Simulation summary

ScNbAs2Cl2 (#187); LDA; density of states within about 0.2 eV of the Fermi level: 0.662 states/eV per atom
InGaN2 (#115), uniaxial strain ∥ [001]: +4.5%, transverse dimensions constant; GFN1-xTB (tight binding); lowest optical phonon at the zone centre (negative if imaginary): 104.7 cm⁻¹
Sr2Tl2NP (#47), 1 GPa; r2SCAN; longest distance from Sr to its first shell of neighbours: 3.317 Å; change in volume: -2.580 %
Cu2InAlS4 (I-4), -2% biaxial strain in the (001) plane; PBE; strain normal to the (001) plane: 2.474 %
CuAlCl2Br2 (Cm), -2% uniaxial strain along [010]; LDA (remark: doubtful); hole mass (harmonic mean over directions): 2.071 m_e
Ta3NbRu4 (#139), [001] axis strained uniaxially by +1.2%; PBE; lattice constant a: 4.315 Å; lattice constant c: 13.85 Å; density: 13.40 g/cm³; mean distance to the nearest neighbour: 2.731 Å; shortest distance from Ru to its first shell of neighbours: 2.696 Å; longest distance from Ru to its first shell of neighbours: 3.240 Å
karelianite (V2O3), magnetic moments reversed on every other (10-10) plane; WC (remark: doubtful: it includes the strain energy of another functional's geometry); energy relative to the ferromagnetic start: 19.99 meV per V atom
MgHg3ZnTe5 (Imm2), -1.5% biaxial strain in the (100) plane; PET-OMAD-S (machine-learned potential); volume: 32.5 Å³ per atom